When LuBiV2O8 [I-4] is calculated with PET-OMat-S (machine-learned potential), the bulk modulus K is 138 GPa.

We ran MACE-MPA-0 (machine-learned potential) on NbO₄Ti [P4̄2₁m, No. 113] and found that its bulk modulus K is 195 GPa.

When L10 NiPd [P4/mmm, No. 123] is calculated with MACE-MPA-0 (machine-learned potential), the bulk modulus K is 175 GPa.

When MgLaTl [P-62m] is calculated with PET-OMat-S (machine-learned potential), the bulk modulus K is 45 GPa.

We ran SevenNet-0 (machine-learned potential) on ScInAl2O6 [R3] and found that its bulk modulus K is 171 GPa.

When ordered Al₀.₅Ga₀.₅Te₀.₅Se₀.₂₅S₀.₂₅ [P3m1, No. 156] is calculated with PET-OMAD-S+D3(BJ) (machine-learned potential), the bulk modulus K is 36 GPa.

We ran GFN1-xTB (tight binding) on ordered Si₀.₇₅Ge₀.₂₅C [P4̄3m, No. 215] and found that its bulk modulus K is 194 GPa.

Experiment gives AsGa (F-43m) a bulk modulus of 75.5 GPa (300 K, adiabatic). We ran MACE-MPA-0 (machine-learned potential) on AsGa and found that its bulk modulus K is 65 GPa.